Calculated properties

Crystal; Symmetry; Case; Functional; Remark; Result; observed
Fe2IrB2; P4/mbm; -; r2SCAN; -; net spin moment 0.00 Bohr magnetons per atom; -
Fe2Al; P-3m1; -; r2SCAN; -; energy cost of the most favourable interchange of two atoms of different species 0.67 eV; -
ordered Zr0.8Ti0.2C; R-3m, rhombohedral; -; r2SCAN; -; "mass density 6.28 g/cm³; energy above the lowest-energy combination of other phases 39 meV atom⁻¹; cohesive energy E_c 7.51 eV per atom; electronic DOS g(E_F) 0.13 per eV per atom"; -
HoGa2; P6/mmm, hexagonal; -; r2SCAN; -; formation energy -0.75 eV per atom; -
Y3MgZn4; R-3m, rhombohedral; -; r2SCAN+rVV10; -; bulk modulus K 65 GPa; -
Pd2Se; Pnma, orthorhombic; (301) surface; r2SCAN; -; E_surf 0.56 J m-2; -
ZnMnGeO4; R-3, rhombohedral; -; HSE06; -; calculated E_gap 3.23 eV; -
Sc6FeAs2; P-62m, hexagonal; -; r2SCAN; -; "surface energy of the most stable facet and termination 1.00 J m-2; Φ (lowest-energy face, lowest-energy termination) 3.14 eV"; -
Zn2GeO4; Pnma, orthorhombic; -; r2SCAN+rVV10; -; "mass density 4.94 g/cm³; energy above the lowest-energy combination of other phases 63 meV atom⁻¹; cohesive energy E_c 4.44 eV per atom"; Zn2GeO4 (R-3): density = 4.823 g/cm³
BaAu11Zn; C2/m, monoclinic; (001) surface; r2SCAN; on the Au side of (001), next to Au; "dissociative adsorption barrier of gas-phase H2 (r2SCAN) 0.74 eV; H2 dissociated-state energy with the fragments next to each other (r2SCAN meta-GGA) 0.19 eV; transition-state (TS) energy for H2 splitting at the r2SCAN level 0.74 eV"; -
Ba8Zn7Tc(CO3)8F16; Pm, monoclinic; -; r2SCAN; -; bulk modulus K 70 GPa; -
walstromite (BaCa2Si3O9); -; -; DD-RSH-CAM with spin-orbit coupling; -; calculated DD-RSH-CAM minimum direct gap minus fundamental gap 0.00 eV; -
Ti6O2N; P-31m, trigonal; (2-1-11) surface; r2SCAN; -; electron work function 3.70 eV; -
Zn3TeS2; Cmc21, orthorhombic; -; HSE06; -; "calculated min. direct gap 2.99 eV; calculated band gap including spin-orbit coupling 2.86 eV"; -
Zr6PtPb2; P-62m, hexagonal; -; r2SCAN; -; "surface energy of the most stable facet and termination 1.32 J m-2; Φ (lowest-energy face, lowest-energy termination) 4.16 eV"; -
HfTaC2; R-3m; no spin; r2SCAN; -; "mass density 13.58 g/cm³; cohesive energy E_c 8.32 eV per atom; electronic DOS g(E_F) 0.27 per eV per atom"; Ta0.5Hf0.5C (alloy, rock salt, Fm-3m): density = 13.6 g/cm³ (X-ray diffraction)
AgAlTeS; Cc; -; r2SCAN+rVV10; -; formation energy -0.62 eV per atom; -
Mg2TaN3; C2/m; -; r2SCAN; -; "shear elastic modulus 149 GPa; Young's modulus E 358 GPa"; -
Nb2Co12P7; P-6, hexagonal; (10-10) surface; r2SCAN; -; E_surf 2.09 J m-2; -
Pd13S2; P-1; -; r2SCAN; -; "shear elastic modulus 23 GPa; Young's modulus E 65 GPa"; -
CuMgInTe3; Cm; -; r2SCAN+rVV10; -; "mass density 5.22 g/cm³; energy above the lowest-energy combination of other phases 27 meV atom⁻¹; cohesive energy E_c 3.22 eV per atom"; -
Sr2IrSi; Pnma, orthorhombic; (100) surface; the study of adsorption in HSE06 (starting from r2SCAN's structures); -; "H adsorption energy (HSE06) -0.68 eV; CO adsorption energy (HSE06) -2.353 eV; HSE06-calculated ΔE_H* − ΔE_CO* 1.67 eV"; -
stannite Cu2HgGeTe4; -; -; HSEsol; -; calculated E_gap 0.41 eV; -
CuC2N4H3; P21/c, monoclinic; -; r2SCAN+rVV10; -; "shear elastic modulus 13 GPa; Young's modulus E 35 GPa"; -